Simulation summary

With vdW-DF-C09, we obtain for BaPbZr2O6 (space group P4/mmm, no. 123) (remark: doubtful: it includes the strain energy of another functional's geometry) a formation energy of -3.2 eV per atom.

Calculations on TiPtNi2Si4 (space group Pm) (+1.5% uniaxial strain along [001], other dimensions held) with DFT (PBEsol) yield a N(E) within ~0.2 eV of EF of 0.510 states/eV per atom, an energy relative to the unstrained structure of 2.388 meV atom⁻¹ and an applied uniaxial stress (σ > 0 for tension) of 3.879 GPa.

With DFT (r2SCAN), we obtain for NaY2FeO6 (space group R-3, no. 148) (uniaxial [0001] strain of +1.5%) an average transverse strain of -0.127 %.

With PET-MAD-S 1.6 (machine-learned potential), we obtain for ordered Si0.5Ge0.25Sn0.25 (space group Pm, no. 6) (ε_biax = +4.5% in the (010) plane) (remark: without LO-TO splitting) a highest optical phonon frequency at Γ of 416 cm^-1.